- Zn4SeS3 (P-43m), Zn-site Bi (Bi_Zn), alloy with an ordered atomic arrangement: DD-RSH-CAM d_min(Bi–S), q = +2 2.58 angstrom, magnitude of the Bi displacement from its lattice site for defect charge +2 0.01 angstrom, d_min(Bi–Se), q = +1 2.66 angstrom, magnitude of the Bi displacement from its lattice site for defect charge +1 0.15 angstrom, d_min(Bi–S), q = 0 2.66 angstrom, magnitude of the Bi displacement from its lattice site for defect charge 0 0.64 angstrom
- 1T-hafnium(IV) sulfide, Hf-site Bi (Bi_Hf): HSE06 d_min(Bi–S), q = 0 2.67 angstrom, magnitude of the Bi displacement from its lattice site for defect charge 0 0.01 angstrom, d_min(Bi–S), q = -1 2.70 angstrom, magnitude of the Bi displacement from its lattice site for defect charge -1 0.01 angstrom